Task: estimate the vdW-DF2 result for K_Ba in BaTa4O6 in P4/mmm (site fraction 1/4) (remark: doubtful: it includes the strain energy of another functional's geometry).
Answer: ΔE_sub 1.34 eV